Simulation summary

| crystal | functional | remark | result |
|---|---|---|---|
| melt-quenched amorphous Ta0.56Nb0.3Bi0.14O2.36 | r2SCAN+rVV10 | a learned potential made the glass | cv (harmonic, 500 K) 0.378 kJ/(kg K); cv (harmonic, 600 K) 0.391 kJ/(kg K) |
| melt-quenched amorphous Al0.54Si0.36La0.1O1.68 | r2SCAN+rVV10 | a learned potential made the glass | mass density 3.176 g cm⁻³; modulus of elasticity in tension 95.934 GPa; average coordination number of the cations 4.547; average bond distance 1.867 Å; E_form -3.175 eV per atom |
| a-Mo0.72Ni0.28 | r²SCAN | a learned potential made the glass | cv (harmonic, 500 K) 0.285 kJ/(kg K); cv (harmonic, 600 K) 0.287 kJ/(kg K) |
| melt-quenched amorphous Si0.56Mg0.32Y0.12O1.62 | r2SCAN+rVV10 | a learned potential made the glass | cv (harmonic, 100 K) 0.257 kJ/(kg K); cv (harmonic, 150 K) 0.408 kJ/(kg K); cv (harmonic, 200 K) 0.531 kJ/(kg K); cv (harmonic, 250 K) 0.630 kJ/(kg K); cv (harmonic, 300 K) 0.709 kJ/(kg K); cv (harmonic, 400 K) 0.824 kJ/(kg K) |